Simulation summary

Calculations on CuPt-ordered GaP0.5As0.5 in R3m with GFN1-xTB (tight binding) yield a lowest optical phonon frequency at Γ (imaginary shown as negative) of 58.79 cm⁻¹.
Calculations on ordered Ta0.5Nb0.5P in Imm2 (biaxially strained by -1.2% in the (010) plane) with r2SCAN meta-GGA yield a lowest optical phonon frequency at Γ (imaginary shown as negative) of 164.8 cm⁻¹.
Calculations on Li3Pt in Fm-3m with PET-MAD-S 1.6 (machine-learned potential) yield a lowest optical phonon frequency at Γ (imaginary shown as negative) of 200.8 cm⁻¹.
Calculations on TiAl2 in Fm-3m with EAM (force field) yield a lowest optical phonon frequency at Γ (imaginary shown as negative) of 191.2 cm⁻¹.